Computed values

compound, space group, method, result
Cs₂KRhI₆, "Fm3̄m, #225", r2SCAN+rVV10 shifted to the HSE06 gap, long-wavelength limit of the optical refractive index n∞ 2.10; electronic contribution to the dielectric constant 4.39; real refractive index (589 nm) 2.33; absorption threshold for vertical transitions at α = 1 μm⁻¹ 2.45 eV; calculated E_onset − Eg 0.52 eV; absorption threshold for vertical transitions at α = 10 μm⁻¹ 2.64 eV
TlSb3F18, P-3, r2SCAN+rVV10 shifted to the HSE06 gap, long-wavelength limit of the optical refractive index n∞ 1.49; electronic contribution to the dielectric constant 2.23; real refractive index (589 nm) 1.51; birefringence Δn at long wavelengths 0.007; refractive-index anisotropy at 589 nm 0.008; Abbe number Vd 53
K₄InCl₅, "C2/m, #12", r2SCAN+rVV10 shifted to the HSE06 gap, long-wavelength limit of the optical refractive index n∞ 1.69; electronic contribution to the dielectric constant 2.86; real refractive index (589 nm) 1.73; birefringence Δn at long wavelengths 0.003; refractive-index anisotropy at 589 nm 0.002; Abbe number Vd 24
CaInF₅, "C2/c, #15", r2SCAN shifted to the HSE06 gap, long-wavelength limit of the optical refractive index n∞ 1.41; electronic contribution to the dielectric constant 2.00; real refractive index (589 nm) 1.42; birefringence Δn at long wavelengths 0.014; refractive-index anisotropy at 589 nm 0.015; Abbe number Vd 86
pyrochlore Ce₂Hf₂O₇, -, r2SCAN+U shifted to the HSE06 gap, long-wavelength limit of the optical refractive index n∞ 1.97; electronic contribution to the dielectric constant 3.88; real refractive index (589 nm) 2.00; Abbe number Vd 47; absorption threshold for vertical transitions at α = 1 μm⁻¹ 3.80 eV; calculated E_onset − Eg 0.00 eV
RbTlH₂Cl₄, "I422, #97", r2SCAN+rVV10 shifted to the HSE06 gap, long-wavelength limit of the optical refractive index n∞ 1.79; electronic contribution to the dielectric constant 3.21; real refractive index (589 nm) 1.83; birefringence Δn at long wavelengths 0.088; refractive-index anisotropy at 589 nm 0.092; Abbe number Vd 30
Ba₂SrTe₃, "P3̄m1, #164", r2SCAN+rVV10 shifted to the HSE06 gap, long-wavelength limit of the optical refractive index n∞ 2.33; electronic contribution to the dielectric constant 5.42; real refractive index (589 nm) 2.52; birefringence Δn at long wavelengths 0.004; refractive-index anisotropy at 589 nm 0.007; absorption threshold for vertical transitions at α = 1 μm⁻¹ 2.84 eV
Ba₃SiN₃H, "Cmce, #64", r2SCAN shifted to the HSE06 gap, long-wavelength limit of the optical refractive index n∞ 2.32; electronic contribution to the dielectric constant 5.37; real refractive index (589 nm) 2.51; birefringence Δn at long wavelengths 0.119; refractive-index anisotropy at 589 nm 0.170; absorption threshold for vertical transitions at α = 1 μm⁻¹ 2.62 eV
K₄U₃O₈(AsO₄)₂, "P2₁/c, #14", r2SCAN shifted to the HSE06 gap, long-wavelength limit of the optical refractive index n∞ 1.79; electronic contribution to the dielectric constant 3.21; real refractive index (589 nm) 1.83; birefringence Δn at long wavelengths 0.054; refractive-index anisotropy at 589 nm 0.038; Abbe number Vd 26
CuInHfTe₂S, "Cmcm, #63", r2SCAN shifted to the HSE06 gap, long-wavelength limit of the optical refractive index n∞ 4.06; electronic contribution to the dielectric constant 16.5; real refractive index (589 nm) 4.60; birefringence Δn at long wavelengths 0.610; refractive-index anisotropy at 589 nm 1.198; absorption threshold for vertical transitions at α = 1 μm⁻¹ 0.84 eV
ZnMo₂O₇, "P2₁, #4", r2SCAN shifted to the HSE06 gap, long-wavelength limit of the optical refractive index n∞ 2.01; electronic contribution to the dielectric constant 4.05; real refractive index (589 nm) 2.07; birefringence Δn at long wavelengths 0.092; refractive-index anisotropy at 589 nm 0.098; Abbe number Vd 25
CaAl₂Se₄, "I422, #97", r2SCAN+rVV10 shifted to the HSE06 gap, long-wavelength limit of the optical refractive index n∞ 2.37; electronic contribution to the dielectric constant 5.62; real refractive index (589 nm) 2.49; birefringence Δn at long wavelengths 0.108; refractive-index anisotropy at 589 nm 0.127; Abbe number Vd 16